Calculated properties

wurtzite MgTe, (101̄0) facet, 8.0 Å thick | PBE | ⟨d_NN⟩ 2.739 Å | vertical distance between the film's topmost and bottommost nuclei 5.860 Å | closest atom–atom distance 2.694 Å
ordered Cd₀.₇₅Zn₀.₂₅O [C2/m, #12], (010) facet, 4.9 Å thick | PBE | ⟨d_NN⟩ 2.107 Å | vertical distance between the film's topmost and bottommost nuclei 3.247 Å | closest atom–atom distance 1.868 Å